Simulation summary

Crystal; System; Functional; Remark; Result
SiO₂/Si(110) stack; "Si atom (bonded to 1 H at 1.51 Å, 1 O at 1.68 Å and 2 Si at 2.32 to 2.35 Å; bonded to the added H; 0.3 Å into the Si from the interface) at interstitial H (charge -1; 1.1 Å into the amorphous SiO2 from the interface) in a stack"; PBEsol ΔSCF on HSE06 geometries; "atoms' shifts narrowly missed their lab check; one small model of the interface; the frozen core made Si's shifts 12% too large in test molecules"; "Si 2p CLS vs. the average BE inside defect-free Si 0.11 eV; Si 2p core-level shift in the initial-state approximation, relative to the average for atoms inside the silicon in the absence of the defect -0.37 eV; final-state contribution to the Si 2p core-level shift relative to the mean line inside defect-free Si 0.48 eV"
m-HfO₂(001) on a-SiO₂; "Si atom (bonded to 3 O at 1.54 to 1.55 Å; 2.6 Å from the defect's centre; 3.4 Å into the amorphous SiO2 from the interface) at an O vacancy (charge +2; 3.4 Å into the amorphous SiO2 from the interface) in a stack"; HSE06 ΔSCF; "atoms' shifts narrowly missed their lab check; one small model of the interface; atoms move off their sites; the frozen core made Si's shifts 12% too large in test molecules"; Si 2p core-level shift with respect to the mean binding energy in the interior of a-SiO₂ without the defect 2.71 eV